Compound, Symmetry, System, expt., Theory, Remark, Result
In3GaAs4, "P3m1, #156", "(11-20) slab, 8.4 Å film", -, r2SCAN, -, conduction band minimum below the vacuum level 3.89 eV
Ca2LaIr, "Pnma, #62", "(100) slab, 11.3 Å film", -, SCAN+rVV10, -, theoretical electronic band gap 0.00 eV
SrZnB2O5, "C2, #5", "neutral V_{B} center, 27-atom cell", -, HSE06, doubtful, theoretical widest gap in the density of states around EF 2.587 eV
FePtNi2, "I-4m2, #119", -, -, HSE06, -, net spin moment 1.38 μB/atom
MnAl4, -, "(110)-oriented film, about 9 Å thick ({210} on the underlying cubic axes), with In for the outermost Al", -, PBEsol+DMFT, -, largest screened d-shell local moment in the paramagnetic phase 1.925 Bohr magnetons; instantaneous d-shell moment (maximum over sites) 2.579 Bohr magnetons
Ti3TlC, "Pm-3m, #221", -, -, HSE06, -, theoretical electronic band gap 0.00 eV
TaAlN2, "P3m1, #156", "(11-20) slab, 6.2 Å film", -, HSEsol, -, theoretical direct band gap 1.118 eV
Y3In3Ga2N8, Pm, -, -, r2SCAN, -, unit cell dimension a 6.120 Å; length of lattice vector b 3.569 Å; c 11.37 Å
Sc4Pd2AgIn, "R-3m, #166", "(10-10) slab, 5.5 Å film", -, r2SCAN, -, surface formation energy 1.32 J m⁻²
InSiS3, "P-31m, #162", "2D form, 3 layers", -, MS1, -, theoretical electronic band gap 2.20 eV
BaRhPdSb2, "P4/nmm, #129", "(100) slab, 4.7 Å film", -, HISS, -, E_vac − EF 3.50 eV
Be2SeTe, "I-42d, #122", "(110) slab, 9.5 Å film", -, HSE03, doubtful: it includes the strain energy of another functional's geometry, surface formation energy 0.46 J m⁻²
V2MnBr6, "C2/m, #12", "2D form, 1 layer", -, LDA, not the ground state, conduction band minimum below the vacuum level 4.63 eV
NiAu2Zn, -, "(110)-oriented film, about 8 Å thick, with Pd for the outermost Au", -, WC, -, E_vac − EF 4.63 eV
TiN3Cl3, "P-1, #2", "neutral V_{Ti} center, 28-atom cell, from the pure elements", -, SCAN+rVV10, doubtful: it includes the strain energy of another functional's geometry, E_f 10.38 eV
Ga2PBi, I-42d, "(110) surface, 4.2 Å film", -, MGGAC, -, theoretical electronic band gap 1.88 eV
PdZn8, "I4/mmm, #139", "Mg_{Zn} center (next to 2 Pd and 10 Zn), 1 in 24", -, WC, -, density of states N(E) averaged over approximately EF ± 0.4 eV 0.267 states/eV per atom
Ag2CdGeS4, Pmn21, "Bi substituting for Cd, 1 in 4", "undoped Ag2CdGeS4 (orthorhombic, Pna2_1, Pna21): band gap = 2.32 eV", PBEsol, "doubtful: the moment doesn't fit the electron count, so bands are partly filled on this k-mesh", theoretical widest gap in the density of states around EF 0.689 eV; theoretical ε(lowest unoccupied) − ε(highest occupied) 0.000 eV
BaSrPtSi, "R3m, #160", "(11-20) slab, 6.4 Å film", -, PET-MAD-S 1.6 (machine-learned potential), -, surface formation energy 0.63 J m⁻²
In3Te4, "P-43m, #215", "Cd_{In} center, 1 in 12", -, r²SCAN+rVV10+SOC, -, density of states N(E) averaged over approximately EF ± 0.4 eV 0.420 states/eV per atom
Y2GaSi2, "Immm, #71", -, -, PBEsol, -, Debye temperature (elastic) 405.6 K
Ca3La4, -, "(101)-oriented film, about 11 Å thick ({771} on the underlying cubic axes), with Ba for the outermost Ca", -, SG4, -, theoretical electronic band gap 0.00 eV
LaPt3Al2, "Cmcm, #63", "(110) slab, 12.7 Å film", -, r2SCAN, -, mean NN distance 2.546 Å; extent of the slab's atomic coordinates along the surface normal 12.37 Å; minimum interatomic distance 2.428 Å
Sr2CaIr, "Pnma, #62", "(010) slab, 9.7 Å film", -, vdW-DF3-opt1, -, density of states N(E) averaged over approximately EF ± 0.2 eV 0.383 states/eV per atom
MgHgS2, "R-3m, #166", "(11-20) slab, 7.9 Å film", -, r2SCAN, -, conduction band minimum below the vacuum level 3.95 eV
LaSnO, "P4/nmm, #129", "(100) slab, 8.1 Å film", -, MACE-MPA-0 (machine-learned potential), -, surface formation energy 0.65 J m⁻²
LiInI4O12, "P-1, #2", "2D form, 2 layers", -, optB88-vdW, -, conduction band minimum below the vacuum level 3.91 eV
CaMnF6, "C2/m, #12", "(100) slab, 7.8 Å film", -, HSE06, -, surface formation energy 0.28 J m⁻²
Mn2Fe5Al, "I4/mmm, #139", "(100) slab, 5.8 Å film", -, HISS, doubtful: it includes the strain energy of another functional's geometry, surface formation energy 0.81 J m⁻²
Hf3Sn2S7Se3, "P3m1, #156", "As_{Se} center (site 3 of 3), 1 in 9", -, HSE06+D3(BJ), "doubtful: the k-mesh, or the interpolation on it, may be too coarse", M_tot per cell 0.000 Bohr magnetons; largest atomic spin magnetic moment 0.000 Bohr magnetons
AuAg5Te8, "I-4, #82", "neutral Au_{Ag} center (next to 4 Te), 28-atom cell, from the pure elements", -, SCAN+rVV10, doubtful: it includes the strain energy of another functional's geometry, E_f 0.12 eV
TiNiCu2, -, "(001) film, about 10 Å thick ({001} on the underlying tetragonal axes), with Ag for the outermost Cu", -, SOGGA, -, density of states N(E) averaged over approximately EF ± 0.2 eV 0.655 states/eV per atom